BEEF-vdW run on MgNbVO₂F₈ in Cm, +3.6% uniaxial strain along [100], other dimensions held finished: energy relative to the unstrained cell = 2.322 meV/atom, uniaxial stress, positive in tension = 1.767 GPa